Simulation summary

crystal & method & valence-band edge of the film above that of the substrate [eV] & conduction-band edge of the film above that of the substrate [eV] \\
\hline
Cu2WS4(001) with an InGaP2(001) [zincblende (100)] overlayer & r²SCAN+rVV10 with HSE06 band edges & 1.64 & 1.12 \\